Computed values

initially bare amorphous InGaZnO4, then modified (added HF: 6.0 per nm²), recoil ejection of F from the surface, kick along the outward normal to the F atom, which has 1 F-Zn and 1 F-In bonds to the surface and lies 0.38 Å below the highest atom, 1.16 nm² cell at 0 K, one trajectory after a recoil of 6.129 eV / r2SCAN molecular dynamics (remark: the fragment may still share charge with the slab where its flight was stopped; a learned potential made the glass) / E_kin,⊥ of the F atom at 6.98 fs 5.36 eV / E_kin,⊥ of the F atom at 14.68 fs 4.15 eV / E_kin,⊥ of the F atom at 21.92 fs 3.28 eV / E_kin,⊥ of the F atom at 30.92 fs 2.55 eV / E_kin,⊥ of the F atom at 41.42 fs 2.08 eV / E_kin,⊥ of the F atom at 53.42 fs 1.78 eV
clean Ge(100)-p(2×2) (buckled dimers) + 3.1 HF/nm², recoil ejection of F from the surface, 1.28 nm² slab at 0 K, outermost F with 1 bond to substrate Ge, launched at 5.242 eV along the outward normal, single run / r2SCAN molecular dynamics / E_kin,⊥ of the F atom at 7.74 fs 3.93 eV / E_kin,⊥ of the F atom at 16.64 fs 2.51 eV / E_kin,⊥ of the F atom at 27.14 fs 1.62 eV / E_kin,⊥ of the F atom at 40.64 fs 1.12 eV / E_kin,⊥ of the F atom at 57.14 fs 0.85 eV